## Nb2Pd2Zn (I4/mmm)
DFT-PBE results
density ρ: 9.64 g/cm3
energy above the lowest-energy combination of other phases: -14 meV atom⁻¹
cohesion energy: 4.88 eV/atom
density of states at the Fermi level: 0.50 per eV per atom

## K4Po2Te (R-3m, no. 166)
r2SCAN+rVV10 results
formation energy: -0.96 eV/atom

## TlBS2 (R-3m)
hybrid DFT (HSE06) results
calculated band gap: 2.42 eV

## rhombohedral rubidium germanium bromide
hybrid DFT (HSE06) results
calculated band gap: 1.83 eV
experiment: RbGeBr3 (perovskite): band gap 2.74 eV